Calculated properties

Si, Se–Se defect pair (Se_Si–Se_Si), charge 0, atom: Se with 3 Si at 2.41 to 2.42 Å, part of the defect
functional: PBEsol ΔSCF on r2SCAN geometries
remark: such values missed their lab check, which had only other elements; one k-point can split like atoms by about 0.3 eV; less sure, as charge may have moved towards the hole
Se 3d core-level binding energy shift relative to substitutional Se on the Si site in charge state 0: -0.50 eV

2H-WSe2 (space group P63/mmc), O on Se's site next to O on Se's site, 2H polytype, at the measured lattice, charge 0, atom: Se with 3 W at 2.52 to 2.55 Å and 1 O at 3.23 Å, 3.2 Å from the defect
functional: r2SCAN ΔSCF
remark: such values missed their lab check, which had only other elements
change in selenium 3d binding energy from its perfect-crystal value: 0.05 eV
initial-state Se 3d binding-energy shift with respect to the pristine crystal: 0.04 eV
final-state contribution to the Se 3d core-level shift relative to the perfect crystal: 0.01 eV

monolayer WSe₂ capped with amorphous HfO₂, Se atom (bonded to 3 W at 2.50 to 2.55 Å; 3.1 Å from the defect's centre; 1.7 Å into the monolayer WSe2 from the interface) at a Se vacancy (charge -1; spin moment 1 μB; 1.6 Å into the monolayer WSe2 from the interface) in a stack
functional: PBEsol ΔSCF on HSE06+D3(BJ) geometries
remark: atoms' shifts narrowly missed their lab check; one small model of the interface; the mean of any spin-split line
core-level Se 3d binding-energy shift (relative to the mean line inside the monolayer WSe2 without the defect): -0.32 eV